Simulation summary

[HSE06] ordered Hf0.5Zr0.5O2 in Pc, V_O-V_O complex, O sites coordinated by 2 Hf + 1 Zr (mean bond 2.11 Å) and by 2 Hf + 2 Zr (mean bond 2.19 Å), magnetic moment 0 μB for q = -2 and 1 μB for q = -3 (remark: one charge is never the lowest (negative U)): offset ΔQ of the potential energy curve minima for charge states -2 and -3 = 2.40 amu^½ Å, maximum ionic displacement between the -2 and -3 charge states = 0.14 Å